Calculated properties

Formula  System  Method  Remark  Result
alpha-cristobalite SiO2 (101) surface carrying 4.9 × 10¹⁴ single silanols/cm²  band of the symmetric N-C stretch of CH3 bonded to N (2 modes per cell) at the reacting site after the step O-SiMe3* + ZrCp(NMe2)3 → O-Zr(C5H5)(NMe2)2* + SiMe3(NMe2) (earlier: SiMe3(NMe2) binds at O-H and loses NMe2 as HNMe2), slab model with a cell area of 1.6 nm²  rev-vdW-DF2  such values missed their lab check in r2SCAN+rVV10; the product may have lower forms  intensity-weighted mean harmonic frequency 914 cm-1
β-Si3N4(0001) surface terminated with 6.0 NH2 and 6.0 NH per nm²  band of the rock of CH3 bonded to Si (mixed with the antisymmetric Si-C stretch of CH3 bonded to Si; the 3rd highest in wavenumber of 3 such; one mode per cell) at the reacting site after the step N-H* + SiMe3Cl → N-SiMe2Cl* + CH4, slab model with a cell area of 1.5 nm²  rev-vdW-DF2  such values missed their lab check in r2SCAN+rVV10; the product may have lower forms  harmonic frequency 679 cm-1
monoclinic HfO2  silicon substitutional on hafnium adjacent to a scandium substitutional on hafnium, charge -2, C1 symmetry, local vibrational mode: the highest of 2, mainly a stretch of O-Si  PBEsol at r2SCAN's lattice  its lab check passed, but had no case like this  harmonic vibrational frequency 857 cm-1
uncovered (0001) face of ruthenium  band of the umbrella of CH3 bonded to Ru and Si (2 modes per cell) at the reacting site before the step SiMe3* → SiMe2* + Me* (earlier: SiMe3(NMe2) dissociates at its bond to NMe2), slab model with a cell area of 1.0 nm²  rev-vdW-DF2  such values missed their lab check in r2SCAN+rVV10  intensity-weighted mean harmonic frequency 1268 cm-1
Mo(110)-(2×1)-O with O in threefold hollows at half-monolayer coverage  band of the O-H stretch of OH bonded to three Mo (one mode per cell) at the reacting site after the step H2O → OH* + H* (H2O dissociates at a bond to H), slab model with a cell area of 1.1 nm²  rev-vdW-DF2  such values missed their lab check in r2SCAN+rVV10; the product may have lower forms  harmonic frequency 3535 cm-1
adsorbate-free (0001) surface of the α polymorph of Al2O3  band of the Al-O stretch of O bonded to Al and Hf (one mode per cell) at the reacting site after the step HfCl3* → HfCl2* + Cl* (earlier: HfCl4 dissociates at its bond to Cl), slab model with a cell area of 1.4 nm²  PBEsol  such values missed their lab check in r2SCAN+rVV10; other bonds also changed, which the equation doesn't show; the product may have lower forms; less sure, as it couples to atoms that were held  harmonic frequency 797 cm-1